DFT results

Q: What does PBEsol at r2SCAN's lattice give for the oxygen–fluorine complex (O$_{i}$–F$_{C}$) in 4H-SiC (4H polytype, charge +1, Cs symmetry, local vibrational mode: the only one, an asymmetric Si-O-Si stretch)?
A: The harmonic vibrational frequency is 1015 1/cm.

Task: estimate the HISS result for oxygen interstitial (O_i) in a-In-Ga-Zn-O with In:Ga:Zn = 3:2:1 (at a site where it rests at charge 0 as a peroxide ion, with O bonded to In at 2.35 Å, In at 2.38 Å, In at 2.44 Å, and O bonded to In at 2.13 Å, In at 2.17 Å, In at 2.43 Å) (remark: a learned potential made the glass; not checked against measurements, and a related check on crystals missed; one site in one model).
Answer: transition level ε(0/−2) measured down from the CBM 1.55 eV and transition level ε(0/−2) measured from the VBM 1.80 eV

Q: What does transition-state theory on optB88-vdW//r2SCAN+rVV10 give for tetrakis(dimethylamido)hafnium adsorbed on a full inhibitor layer of acetic acid (bound by AcOH + OH* → C2H3O2* + H2O; 5.7 per nm²) on native oxide of Co metal (wurtzite CoO(0001) model, 5.7 bridging OH groups per nm²) (slab cell with a surface area of 1.40 nm²) (remark: not checked against measurements; this method nearly closes the oxide's gap; with estimated vibrations)?
A: The decadic logarithm of the molecular desorption rate constant in s⁻¹ at 150 °C is 11.6 and the decadic logarithm of the molecular desorption rate constant in s⁻¹ at 250 °C is 13.0.

Task: estimate the PBE0-D3(BJ)//ωB97X-D3(BJ) result for the gas-phase dissociative ionization e⁻ + PH(iPr) → PH⁺ + iPr + 2 e⁻ (remark: not checked against measurements).
Answer: thermochemical reaction threshold ΔE(0 K) 12.85 eV

Task: estimate the RPBE//rev-vdW-DF2 result for CH$_3$CCH on Si-terminated TaSi$_2$(10$\bar{1}$2) (remark: the same calculation in rev-vdW-DF2 missed its lab check).
Answer: binding energy to the surface (negative if bound) -1.66 eV and formation energy referenced to gas-phase CH$_4$ and H$_2$ 3.31 eV

Q: What does LAK on r2SCAN geometries give for an O atom (bonded to 2 In and 2 Zn at 1.98 to 2.18 Å) in amorphous indium zinc oxide with an atomic In:Zn ratio of 1:3 (defect-free, melt-quenched sample 2) (remark: such values missed their lab check; a learned potential made the glass)?
A: The C_Q (e²qQ/h) of ¹⁷O is 3.10 MHz.

Q: What does harmonic transition-state theory on rev-vdW-DF2 give for the reaction Rh(cod)(Cp)* → Rh(cyclo[CCHCHCHCH])(cod)* + H* on Rh(111) precovered with 10.2 H per nm² (1.57 nm² cell, cod: 1,5-cyclooctadiene) (remark: this method missed its lab check on clean surfaces' barriers; the barrier may be too high, as the path starts above the reactants' lowest state; any barrier to entering the layer is left out; may be too fast, as any rise to the separated fragments isn't counted)?
A: The log10(reaction probability per collision from the gas) at 300 °C, site blocking by the layer ignored is 0.0.

Task: estimate the ωB97X-D3(BJ) result for the gas-phase abstraction SiH2(CH3)2 + OH → SiH2(CH2)(CH3) + H2O.
Answer: entropy of the doublet transition state relative to the separated reactants at 298 K and 1 bar -113.7 J/(mol K) and zero-point energy correction to the activation enthalpy from separated reactants (doublet pathway) -6.1 kJ mol⁻¹